{"formula": "Mo4TaSe10", "sg": "P1, No. 1", "case": "atomically thin sheet, 1L", "xc": "rVV10", "cleavage energy [J m⁻²]": 0.50}
{"formula": "HfPt2S6", "sg": "R-3", "case": "sheet, 1 layer", "xc": "HSE06+D3", "cleavage energy [J m⁻²]": 0.27}